{"compound": "ZrO2", "space_group": "P42/nmc", "method": "PET-OMAD-S (machine-learned potential)", "bulk modulus [GPa]": 183, "expt.": "ZrO2 (phase not stated): bulk modulus = 212 GPa"}
{"compound": "Y2Al2GeSi", "space_group": "Amm2", "system": "under 8 GPa pressure", "method": "DFT (PBEsol)", "density of states within about 0.2 eV of the Fermi level [states/eV per atom]": 0.270}
{"compound": "orthorhombic perovskite SrHfO3", "space_group": "Pnma", "method": "DFT (PBE)", "density [g/cm³]": 7.520, "mean distance to the nearest neighbour [Å]": 2.182, "lattice constant a [Å]": 5.829, "lattice constant b [Å]": 8.207, "lattice constant c [Å]": 5.799, "shortest distance from Hf to another atom [Å]": 2.091, "expt.": "density = 7.6 g/cm³ (orthorhombic perovskite), a = 4.069 Å (perovskite, pseudocubic cell, on the paper's own axes)"}
{"compound": "ordered Sn0.25Si0.75O2", "space_group": "R3m", "method": "rigid-ion Morse (force field)", "volume [Å³ per atom]": 20}